DFT results

ordered AlSe₀.₇₅S₀.₂₅ (P3m1) by PBE+D3(BJ) → incompressibility 31 GPa
Mg3ZnO4 (Pm-3m) by DFT (PBE) → incompressibility 162 GPa
NbGeO₄ (I4̄m2) by PET-OMAD-S (machine-learned potential) → incompressibility 141 GPa
TiTa2Nb3N6 (P3m1) by PET-MAD-S 1.6 (machine-learned potential) → incompressibility 262 GPa